Simulation summary

Calculations on MgInBi (Pnma) with DFT-HSE06 (remark: doubtful) yield an average DOS within approximately ±0.4 eV of the Fermi level of 0.169 states/eV per atom.
With vdW-DF-cx, we obtain for a (010)-oriented surface of ScBi2S4Cl (No. 12) (9.8 Å thick film) an electron affinity (EA) of 4.8 eV.
With HSE06+D3, we obtain for an atomically thin sheet of W2MoS4Te2 (No. 8) (1L) a calculated band-gap energy of 2.1 eV.
With PET-OMat-S (machine-learned potential), we obtain for Sc3RhGa3Si2 (No. 189) a bulk elastic modulus of 103 GPa.
Calculations on a (100)-oriented surface of CaNi3Sb2 (No. 12) (14.2 Å thick film) with DFT-r2SCAN yield an average DOS within approximately ±0.2 eV of the Fermi level of 0.655 states/eV per atom.
Calculations on a (100)-oriented surface of PdAu4Ag4 (No. 139) (8.6 Å thick film) with MACE-MPA-0 (machine-learned potential) yield a surface energy of 0.9 J m⁻².
Calculations on Sc3Co2RhPt6 (No. 12) with SOGGA11 yield a V/N of 15 A^3/atom.
With HISS, we obtain for the (110) surface of Ca4Mg (I4/m) (6.8 Å film) a vacuum work function of 3.0 eV.